DFT results

formula; space group; method; result
orthorhombic ZrTi2Co; Cmcm; r2SCAN; "unscreened free-carrier plasma energy ħω_p 3.31 eV; minimum unscreened ħω_p over polarizations 2.80 eV; lowest plasmon energy 15.80 eV; opaque-surface solar absorptance α_sol 42 %; light transmittance τ_v of a 10 nm layer 16 %; hyperbolic bandwidth 0.00 eV"
monoclinic Hf3Zr2NbN6; C2/m; r2SCAN; "unscreened free-carrier plasma energy ħω_p 5.84 eV; minimum unscreened ħω_p over polarizations 5.07 eV; lowest plasmon energy 3.59 eV; width Δ(ħω) of the transparency band above the plasmon 0.00 eV; −Re(ε)/Im(ε) at a wavelength of 633 nm 2.3; opaque-surface solar absorptance α_sol 20 %"
orthorhombic PtGa; Pnma; r2SCAN; "unscreened free-carrier plasma energy ħω_p 6.59 eV; minimum unscreened ħω_p over polarizations 4.25 eV; lowest plasmon energy 14.66 eV; −Re(ε)/Im(ε) at a wavelength of 633 nm 0.15; opaque-surface solar absorptance α_sol 39 %; light transmittance τ_v of a 10 nm layer 29 %"
Cu2Zn3; P-3m1; r2SCAN; "unscreened free-carrier plasma energy ħω_p 8.48 eV; minimum unscreened ħω_p over polarizations 8.18 eV; lowest plasmon energy 11.59 eV; −Re(ε)/Im(ε) at a wavelength of 633 nm 1.8; opaque-surface solar absorptance α_sol 22 %; light transmittance τ_v of a 10 nm layer 35 %"